{"formula": "PbMn2S6", "sg": "P-31m", "xc": "DFT (PBEsol)", "remark": "not the ground state", "electronic density of states near the Fermi level (within about 0.2 eV) [states/eV per atom]": 0.571, "spin polarisation of the electronic states near the Fermi level [%]": 27.80, "arithmetic mean of the Voigt and Reuss shear moduli [GPa]": 21.91, "E_Hill [GPa]": 58.60, "second-order elastic constant C11 [GPa]": 114.3, "second-order elastic constant C12 [GPa]": 58.73}